DFT results

With DFT (r2SCAN), we obtain for a neutral Cu vacancy defect (Vac<sub>Cu</sub>) in Heusler HfCu<sub>2</sub>Al (32-atom cell) an avg. 1NN radial relaxation around the defect (+ outward, − inward) of -0.088 Å and a maximum host-atom displacement of 0.201 Å.

With DFT (r2SCAN), we obtain for a neutral Pd vacancy defect (Vac<sub>Pd</sub>) (site 3 of 5) in MgPd<sub>14</sub>In (P4/mmm) (32-atom cell) an avg. 1NN radial relaxation around the defect (+ outward, − inward) of -0.037 Å and a maximum host-atom displacement of 0.048 Å.

With DFT (r2SCAN), we obtain for a neutral Sn-on-Pb antisite (Sn<sub>Pb</sub>) in PbBi<sub>2</sub>SnO<sub>6</sub> (R-3) (40-atom cell) an avg. 1NN radial relaxation around the defect (+ outward, − inward) of -0.036 Å and a maximum host-atom displacement of 0.041 Å.

With DFT-PBEsol, we obtain for a neutral Sn vacancy defect (Vac<sub>Sn</sub>) in cubic UNi<sub>2</sub>Sn (32-atom cell) (remark: doubtful) an avg. 1NN radial relaxation around the defect (+ outward, − inward) of 0.110 Å and a maximum host-atom displacement of 0.167 Å.

Calculations on a neutral N vacancy defect (Vac<sub>N</sub>) (site 4 of 6) in ZrTi<sub>4</sub>NbN<sub>6</sub> (P3m1) (48-atom cell) with DFT (r2SCAN) yield an avg. 1NN radial relaxation around the defect (+ outward, − inward) of 0.070 Å.

With DFT (r2SCAN), we obtain for a neutral Al-on-Ru antisite (Al<sub>Ru</sub>) (14-fold site) in Ru<sub>3</sub>PtAl<sub>4</sub> (R-3m) (32-atom cell) an avg. 1NN radial relaxation around the defect (+ outward, − inward) of 0.025 Å and a maximum host-atom displacement of 0.195 Å.

With DFT (r2SCAN), we obtain for a neutral Mg-on-Pd antisite (site 1 of 3) in Mg2Pd3Sn2 (R3m) (28-atom cell) (remark: doubtful: the result may have an error that comes from the set-up or the analysis) an avg. 1NN radial relaxation around the defect (+ outward, − inward) of 0.049 Å.

With r2SCAN+D3(BJ), we obtain for a neutral As vacancy defect (Vac<sub>As</sub>) (6-fold site) in Te<sub>3</sub>As<sub>4</sub> (R-3m) (49-atom cell) an avg. 1NN radial relaxation around the defect (+ outward, − inward) of -0.072 Å and a maximum host-atom displacement of 0.226 Å.

With DFT-PBEsol, we obtain for a neutral Al vacancy in BaAlGe (P-6m2) (24-atom cell) an avg. 1NN radial relaxation around the defect (+ outward, − inward) of -0.102 Å and a maximum host-atom displacement of 0.130 Å.

With DFT (r2SCAN), we obtain for a neutral Ge vacancy defect (Vac<sub>Ge</sub>) (site 1 of 2) in ZrTiGe<sub>4</sub>O<sub>12</sub> (C2) (36-atom cell) an avg. 1NN radial relaxation around the defect (+ outward, − inward) of -0.276 Å and a maximum host-atom displacement of 1.170 Å.

Calculations on a neutral Nb-on-Cr antisite (site 2 of 2) in NbMoCr2N2 (P4mm) (24-atom cell) with DFT (r2SCAN) yield an avg. 1NN radial relaxation around the defect (+ outward, − inward) of 0.076 Å and a maximum host-atom displacement of 0.076 Å.

Calculations on a neutral Zn vacancy (next to 3 S and 1 Te) in Zn2STe (R3m) (28-atom cell) with DFT (r2SCAN) yield an avg. 1NN radial relaxation around the defect (+ outward, − inward) of 0.056 Å and a maximum host-atom displacement of 0.241 Å.

Calculations on a neutral Si vacancy defect (Vac<sub>Si</sub>) (site 3 of 11) in GeSi<sub>15</sub> (Amm2) (32-atom cell) with DFT (r2SCAN) yield an avg. 1NN radial relaxation around the defect (+ outward, − inward) of -0.028 Å and a maximum host-atom displacement of 0.075 Å.

With DFT (r2SCAN), we obtain for a neutral Bi vacancy defect (Vac<sub>Bi</sub>) (site 2 of 3) in LaBi<sub>3</sub>Fe<sub>4</sub>O<sub>12</sub> (Pm) (40-atom cell) an avg. 1NN radial relaxation around the defect (+ outward, − inward) of 0.245 Å and a maximum host-atom displacement of 0.547 Å.

Calculations on a neutral Pd vacancy defect (Vac<sub>Pd</sub>) in BaPdGe<sub>2</sub> (R-3m) (52-atom cell) with DFT (r2SCAN) yield an avg. 1NN radial relaxation around the defect (+ outward, − inward) of -0.139 Å and a maximum host-atom displacement of 0.140 Å.

With DFT (r2SCAN), we obtain for a neutral V vacancy in AgVF6 (P42/mcm) (32-atom cell) an avg. 1NN radial relaxation around the defect (+ outward, − inward) of 0.514 Å and a maximum host-atom displacement of 0.646 Å.

Calculations on a neutral Sb vacancy defect (Vac<sub>Sb</sub>) (next to 2 Al and 2 In) in InAl<sub>3</sub>AsSb<sub>3</sub> (Pm) (32-atom cell) with DFT (r2SCAN) yield an avg. 1NN radial relaxation around the defect (+ outward, − inward) of -0.315 Å and a maximum host-atom displacement of 0.703 Å.

With DFT (r2SCAN), we obtain for a neutral Co-on-Pt antisite (Co<sub>Pt</sub>) (next to 4 Co, 1 Cu and 7 Pt) in CoPt<sub>3</sub>Cu<sub>2</sub> (Pmm2) (36-atom cell) an avg. 1NN radial relaxation around the defect (+ outward, − inward) of -0.063 Å and a maximum host-atom displacement of 0.133 Å.

With DFT (r2SCAN), we obtain for a neutral Ta vacancy defect (Vac<sub>Ta</sub>) in Ta<sub>2</sub>PtAl<sub>3</sub> (R-3m) (24-atom cell) an avg. 1NN radial relaxation around the defect (+ outward, − inward) of 0.013 Å and a maximum host-atom displacement of 0.067 Å.

With DFT (r2SCAN), we obtain for a neutral Al-on-Ir antisite in SrTaIr2Al (I-4m2) (25-atom cell) an avg. 1NN radial relaxation around the defect (+ outward, − inward) of 0.067 Å and a maximum host-atom displacement of 0.089 Å.

With DFT (r2SCAN), we obtain for a neutral Cl-on-Mn antisite (Cl<sub>Mn</sub>) in Tl<sub>2</sub>MnCl<sub>2</sub>Br<sub>4</sub> (I4/mmm) (36-atom cell) an avg. 1NN radial relaxation around the defect (+ outward, − inward) of 0.197 Å and a maximum host-atom displacement of 0.284 Å.

Calculations on a neutral Zr vacancy defect (Vac<sub>Zr</sub>) (site 1 of 2) in Zr<sub>3</sub>Pd<sub>12</sub>In (P4/mmm) (32-atom cell) with DFT (r2SCAN) yield an avg. 1NN radial relaxation around the defect (+ outward, − inward) of -0.026 Å and a maximum host-atom displacement of 0.202 Å.

With DFT (r2SCAN), we obtain for a neutral Yb vacancy defect (Vac<sub>Yb</sub>) in YbCu<sub>2</sub> (P6<sub>3</sub>/mmc) (36-atom cell) an avg. 1NN radial relaxation around the defect (+ outward, − inward) of -0.022 Å and a maximum host-atom displacement of 0.490 Å.

Calculations on a neutral Se vacancy in Ga2SSe2 (I41md) (30-atom cell) with hybrid DFT (HSE06) yield an avg. 1NN radial relaxation around the defect (+ outward, − inward) of 0.115 Å and a maximum host-atom displacement of 1.174 Å.